DFT results

compound & space group & system & functional & remark & result \\
\hline
monoclinic HfO2 & - & chromium at the hafnium position, global-minimum configuration found for each charge state & HSE06 & the supercell may bias an open shell's anisotropy; not checked against measurements & change in defect formation energy at -1.5% volumetric strain under hydrostatic deformation, charge state 0 -80 meV; change in defect formation energy at +1.5% volumetric strain under hydrostatic deformation, charge state 0 84 meV; E_form(ε_biax = -2%) − E_form(ε_biax = 0), (001) plane, q = 0 -412 meV; E_form(ε_biax = +2%) − E_form(ε_biax = 0), (001) plane, q = 0 300 meV; ΔE^f (q = 0, σ ∥ [100], ε = -1%) -32 meV; ΔE^f (q = 0, σ ∥ [100], ε = +1%) 36 meV \\
rutile GeO2 & - & vacancy–vacancy complex (V_{O}–V_{O}), global-minimum configuration found for each charge state & HSE06 & not checked against measurements & change in charged-state formation energy at E_F = VBM, q = +2, hydrostatic ΔV/V = -1.5% 80 meV; change in charged-state formation energy at E_F = VBM, q = +2, hydrostatic ΔV/V = +1.5% -96 meV; E_form(ε_biax = -2%) − E_form(ε_biax = 0), (001) plane, q = +2, E_F = E_V 366 meV; E_form(ε_biax = +2%) − E_form(ε_biax = 0), (001) plane, q = +2, E_F = E_V -489 meV; change in defect formation energy at -1% strain under uniaxial stress along [100], charge state +2, Fermi level at the VBM 41 meV; change in defect formation energy at +1% strain under uniaxial stress along [100], charge state +2, Fermi level at the VBM -77 meV \\
anatase TiO2 & I41/amd & vacancy of Ti, in its lowest form at each charge & HSE06 & a doubtful state; the supercell may bias an open shell's anisotropy; not checked against measurements & change in defect formation energy at -1.5% volumetric strain under hydrostatic deformation, charge state 0 130 meV; E_form(ε_biax = -2%) − E_form(ε_biax = 0), (001) plane, q = 0 -51 meV; change in defect formation energy at -1% strain under uniaxial stress along [100] for charge state 0, most favorable orientation -1 meV; change in defect formation energy at +1% strain under uniaxial stress along [100] for charge state 0, most favorable orientation -62 meV \\
β-Si3N4 & No. 176 & carbon at an interstitial site, global-minimum configuration found for each charge state & HSE06 & the supercell may bias an open shell's anisotropy; not checked against measurements & change in defect formation energy at -1.5% volumetric strain under hydrostatic deformation, charge state 0 122 meV; change in defect formation energy at +1.5% volumetric strain under hydrostatic deformation, charge state 0 -121 meV; E_form(ε_biax = -2%) − E_form(ε_biax = 0), (001) plane, q = 0 256 meV; E_form(ε_biax = +2%) − E_form(ε_biax = 0), (001) plane, q = 0 -245 meV; change in defect formation energy at -1% strain under uniaxial stress along [100] for charge state 0, most favorable orientation -18 meV; change in defect formation energy at +1% strain under uniaxial stress along [100] for charge state 0, most favorable orientation -86 meV \\
cubic BAs & F-43m & vacancy of B, in its lowest form at each charge & HSE06 & not checked against measurements & change in charged-state formation energy at E_F = VBM, q = -2, hydrostatic ΔV/V = -1.5% -31 meV; change in charged-state formation energy at E_F = VBM, q = -2, hydrostatic ΔV/V = +1.5% 20 meV; E_f(ε) − E_f(0) for charge state q = -2 with E_F at the VBM, biaxial strain ε = -2% in the (001) plane, most favorable orientation -420 meV; E_f(ε) − E_f(0) for charge state q = -2 with E_F at the VBM, biaxial strain ε = +2% in the (001) plane, most favorable orientation -516 meV; strain-induced shift in formation energy for the lowest-energy defect orientation, uniaxial stress along [110], -1% strain, q = -2, E_F = E_VBM -243 meV; strain-induced shift in formation energy for the lowest-energy defect orientation, uniaxial stress along [110], +1% strain, q = -2, E_F = E_VBM -123 meV \\
ZnO & - & carbon at the oxygen position, global-minimum configuration found for each charge state & HSE06 & not checked against measurements & change in charged-state formation energy at E_F = VBM, q = -1, hydrostatic ΔV/V = -1.5% 39 meV; change in charged-state formation energy at E_F = VBM, q = -1, hydrostatic ΔV/V = +1.5% -42 meV; E_form(ε_biax = -2%) − E_form(ε_biax = 0), (001) plane, q = -1, E_F = E_V -5 meV; E_form(ε_biax = +2%) − E_form(ε_biax = 0), (001) plane, q = -1, E_F = E_V -80 meV; strain-induced shift in formation energy for the lowest-energy defect orientation, uniaxial stress along [100], -1% strain, q = -1, E_F = E_VBM -27 meV; strain-induced shift in formation energy for the lowest-energy defect orientation, uniaxial stress along [100], +1% strain, q = -1, E_F = E_VBM -44 meV \\
wurtzite GaN & P63mc & interstitial Fe, in its lowest form at each charge & HSE06 & not checked against measurements & change in charged-state formation energy at E_F = VBM, q = +1, hydrostatic ΔV/V = -1.5% 216 meV; change in charged-state formation energy at E_F = VBM, q = +1, hydrostatic ΔV/V = +1.5% -208 meV; E_form(ε_biax = -2%) − E_form(ε_biax = 0), (001) plane, q = +1, E_F = E_V 576 meV; E_form(ε_biax = +2%) − E_form(ε_biax = 0), (001) plane, q = +1, E_F = E_V -403 meV; strain-induced shift in formation energy for the lowest-energy defect orientation, uniaxial stress along [100], -1% strain, q = +1, E_F = E_VBM 130 meV; strain-induced shift in formation energy for the lowest-energy defect orientation, uniaxial stress along [100], +1% strain, q = +1, E_F = E_VBM -60 meV \\
diamond cubic Si & Fd-3m & interstitial Sc, in its lowest form at each charge & HSE06 & the spin is unsure & change in defect formation energy at -1.5% volumetric strain under hydrostatic deformation, charge state 0 101 meV; change in defect formation energy at +1.5% volumetric strain under hydrostatic deformation, charge state 0 -97 meV; strain-induced change in formation energy of the defect in charge state 0, most favourable orientation, (001) biaxial strain of -2% 172 meV; change in defect formation energy at -1% strain under uniaxial stress along [110] for charge state 0, most favorable orientation 33 meV; change in defect formation energy at +1% strain under uniaxial stress along [110] for charge state 0, most favorable orientation -45 meV \\